{"formula": "clean W(110) surface", "case": "butylsilane adsorbed, simulation cell cross-section 1.13 nm²", "xc": "r2SCAN+rVV10", "d_min(Si_molecule–W_surface) [Å]": 2.50, "d_min(H_molecule–W_surface) [Å]": 1.79, "largest Si-H bond stretch on adsorption [%]": 20, "net QTAIM (Bader) charge of the adsorbed species [e]": -0.71}